DFT results

Within PBEsol, a nanosheet of GeTe is found to have a lowest optical phonon at the zone centre (negative if imaginary) of 55.50 cm⁻¹.

BaNi4Sb6 (space group C2/c, #15) was studied in PBE, where its volume equals 22.5 Å³ per atom.

Within PBEsol, Sr2ZrTiO6 (space group I4/m, #87) is found to have a lowest optical phonon at the zone centre (negative if imaginary) of -29.56 cm⁻¹, a mean electronic relative permittivity of 5.384, a long-wavelength refractive index (mean over directions) of 2.320 and a birefringence (extraordinary less ordinary index) of 0.019.

Within PBE, body-centered cubic Ni is found to have a density of states within about 0.2 eV of the Fermi level of 2.040 states/eV per atom and a mean Fermi velocity of 2.672 10⁵ m/s.